When a neutral B_{i} center in SnAuPt6 [P4/mmm] (calculated in a cell of 32 atoms) is calculated with MS1, the density of states within about 0.4 eV of the Fermi level is 0.797 states/eV per atom. We ran CHGNet 0.3.0 (machine-learned potential) on VNbCa3O8 [Cm] (remark: doubtful: the cell and its end members may not have kept one structure) and found that its energy of mixing from Ca3V2O8 and Ca3Nb2O8 in the C2/m structure is 4.706 meV/atom. We ran HSE12s+SOC on InPd2Sr [R-3m] and found that its density of states within about 0.2 eV of the Fermi level is 0.418 states/eV per atom. When Ni3Ba [P63/mmc] is calculated with GGA-PBEsol, the formation energy is 0.00 eV per atom. When a neutral v_{Cu} center (10-fold site) in Ga2Cu4LaCa2 [C2/m] (calculated in a cell of 27 atoms) is calculated with r2SCAN+rVV10, the density of states within about 0.4 eV of the Fermi level is 0.561 states/eV per atom. We ran GGA-PBEsol on Ga2Co3Fe [P-3m1] and found that its elastic constant C13 is 118.5 GPa, its elastic constant C33 is 388.0 GPa, its elastic constant C44 is 76.66 GPa, its largest spin moment on one atom is 2.744 μB and its Poisson's ratio (Hill average) is 0.315. When AlNi2Si3 [C2221] is calculated with LDA, the density of states within about 0.4 eV of the Fermi level is 0.209 states/eV per atom. When Mo3TiZr2N6 [P312] is calculated with optB88-vdW, the density of states within about 0.4 eV of the Fermi level is 0.358 states/eV per atom. When Rb4Hg2O [C2/m] is calculated with GGA-PBEsol, the density of states within about 0.2 eV of the Fermi level is 0.356 states/eV per atom. We ran GGA-PBEsol on the (110) surface of InPdPtZr [F-43m] (slab thickness = 4.6 Å) and found that its work function is 4.19 eV. We ran HSE on the (100) surface of Sr2Sb [I4/mmm] (slab thickness = 7.4 Å) (remark: doubtful: the run may have ended in a false, metastable or unconverged electronic or spin state) and found that its work function is 2.75 eV. When the (110) surface of AlCoY2 [P4/mmm] (slab thickness = 4.8 Å) is calculated with r²SCAN, the density of states within about 0.2 eV of the Fermi level is 0.730 states/eV per atom and the largest spin moment on one atom is 1.653 μB. We ran GGA-PBEsol on the (11-20) surface of FeRuSrO6 [P312] (slab thickness = 10.1 Å) (remark: doubtful: the cell isn't fully relaxed) and found that its ionization energy is 5.51 eV. When a neutral v_{B} center (site 3 of 5) in LiB6C [Amm2] (calculated in a cell of 64 atoms) is calculated with r²SCAN, the mean outward shift of the defect site's first shell of neighbours is 0.048 Å and the largest shift of a host atom is 0.254 Å. We ran HISS on a Ga_{Pd} center in Pd2Ti [I4/mmm] (1/18 substitution) and found that its density of states within about 0.4 eV of the Fermi level is 0.330 states/eV per atom. We ran GGA-PBEsol on Si substituting for S in famatinite Cu3SbS4 [I-42m] (1 in 16) and found that its substitution energy is 1.58 eV.